## H2 Na1 P1 Se2 (C2/m, #12)
r²SCAN+rVV10 results
number of electrons in occupied 3p states per P atom: 3.1
number of electrons in occupied 1s states per H atom: 0.9
band center ε_1s − E_VBM of occupied H states: -5.88 eV
number of electrons in occupied 4p states per Se atom: 4.7
band center ε_4p − E_VBM of occupied Se states: -1.65 eV

## Ga5 Pd1 Sc1 (P4/mmm, #123)
r²SCAN results
number of electrons in occupied 3d states per Sc atom: 2.1
centroid of the occupied Sc 3d PDOS (EF = 0): -2.53 eV
number of electrons in occupied 4d states per Pd atom: 9.2
centroid of the occupied Pd 4d PDOS (EF = 0): -4.57 eV
number of electrons in occupied 4s states per Ga atom: 1.1
centroid of the occupied Ga 4s PDOS (EF = 0): -6.79 eV

## Ce1 N5 P1 Pu2 (I4/mcm, #140)
r²SCAN results
number of electrons in occupied 5f states per Pu atom: 5.1
centroid of the occupied Pu 5f PDOS (EF = 0): -1.39 eV
number of electrons in occupied 3p states per P atom: 1.1
centroid of the occupied P 3p PDOS (EF = 0): -6.53 eV
number of electrons in occupied 2p states per N atom: 4.0
centroid of the occupied N 2p PDOS (EF = 0): -3.89 eV

## La2 Ni3 (Cmcm, #63)
r²SCAN results
number of electrons in occupied 5d states per La atom: 2.3
centroid of the occupied La 5d PDOS (EF = 0): -2.24 eV
number of electrons in occupied 4f states per La atom: 0.2
centroid of the occupied La 4f PDOS (EF = 0): -1.74 eV
number of electrons in occupied 3d states per Ni atom: 8.9
centroid of the occupied Ni 3d PDOS (EF = 0): -1.94 eV

## Al1 K2 P2 Rb1 (Ibam, #72)
r²SCAN+rVV10 results
number of electrons in occupied 4p states per Rb atom: 6.0
band center ε_4p − E_VBM of occupied Rb states: -12.40 eV
number of electrons in occupied 3p states per K atom: 6.0
band center ε_3p − E_VBM of occupied K states: -14.77 eV
number of electrons in occupied 3p states per Al atom: 1.9
number of electrons in occupied 3p states per P atom: 4.5

## Cd1 F9 Rb3 Zn2 (P3̄m1, #164)
r²SCAN results
number of electrons in occupied 2p states per F atom: 5.8
band center ε_2p − E_VBM of occupied F states: -2.33 eV

## As2 Cs5 Pd1 (P6₃/mmc, #194)
r²SCAN+rVV10 results
number of electrons in occupied 4p states per As atom: 4.5
centroid of the occupied As 4p PDOS (EF = 0): -1.24 eV

## Cr1 H1 O4 Ti1 (Pmc2₁, #26)
r²SCAN+U results
number of electrons in occupied 3d states per Cr atom: 4.0
band center ε_3d − E_VBM of occupied Cr states: -2.39 eV
number of electrons in occupied 3d states per Ti atom: 1.9
band center ε_3d − E_VBM of occupied Ti states: -4.03 eV
number of electrons in occupied 2p states per O atom: 5.0
band center ε_2p − E_VBM of occupied O states: -3.63 eV

## IrZn8Ga2 (C2/m)
r²SCAN results
number of electrons in occupied 4p states per Ga atom: 3.2
centroid of the occupied Ga 4p PDOS (EF = 0): -3.75 eV

## Ba2PuSbO6 (C2/m)
r²SCAN+U results
number of electrons in occupied 5p states per Ba atom: 5.9
band center ε_5p − E_VBM of occupied Ba states: -13.10 eV
number of electrons in occupied 6d states per Pu atom: 1.3
band center ε_6d − E_VBM of occupied Pu states: -4.52 eV
number of electrons in occupied 5f states per Pu atom: 5.3
band center ε_5f − E_VBM of occupied Pu states: -0.43 eV

## BaNb2F11 (Ibam)
r²SCAN results
number of electrons in occupied 5p states per Ba atom: 5.9
centroid of the occupied Ba 5p PDOS (EF = 0): -13.07 eV
number of electrons in occupied 4d states per Nb atom: 2.3
centroid of the occupied Nb 4d PDOS (EF = 0): -7.40 eV
number of electrons in occupied 2p states per F atom: 5.5
centroid of the occupied F 2p PDOS (EF = 0): -6.64 eV

## Al1 Ba1 Ge1 (P2₁3, #198)
r²SCAN results
number of electrons in occupied 4p states per Ge atom: 3.5
centroid of the occupied Ge 4p PDOS (EF = 0): -2.60 eV